DFT results

the reaction NbH3Cp2* → NbH3(cyclo[CCHCHCHCH])(Cp)* + H* on Si-terminated NbSi2(10-12) was studied in rev-vdW-DF2 (remark: this method missed its lab check; the barrier may be far too high, as the path may not begin at the reactant's lowest pose), where its forward activation barrier from the adsorbed reactant equals 0.33 eV and its transition-state energy relative to the gas-phase reactant equals -1.18 eV. Within PBE0-D3(BJ)//ωB97X-D3(BJ), the gas-phase dissociative ionization e⁻ + GeF4(NMe3) → GeF3(NMe3) + F⁺ + 2 e⁻ (remark: not checked against measurements) is found to have a thermochemical threshold at 0 K of 22.49 eV. Within ωB97M-V//r2SCAN+rVV10, the reaction Zr* + THF(g) → Zr(THF)* at a top Zr atom (originally bonded to already come out onto the surface, 6.4 Å from its site, and has 6 F) on fluorinated m-ZrO₂(-111) with 18.0 F/nm² (in a rebuilt form of the surface, 1.33 nm² cell) (remark: not checked against measurements; includes a rearrangement of the surface; the surface has many rebuilt forms, and lower ones may exist; the surface is metastable, as it has a lower form) is found to have an energy change on ligand uptake of -1.68 eV. Within PBEsol on HSE06 geometries, an O vacancy with added 2 H (charge -2; 1.2 Å into the monoclinic HfO2 from the interface; nearest its centre are H at 0.9 Å, H at 1.2 Å and Hf at 1.7 Å) in a stack of monoclinic HfO2(001) on amorphous SiO2 (remark: atoms' shifts narrowly missed their lab check; one small model of the interface) is found to have an initial-state ΔBE(O 1s) due to the defect (single atom, higher ΔBE of 2 site types 3.9 Å from defect center) of -0.45 eV.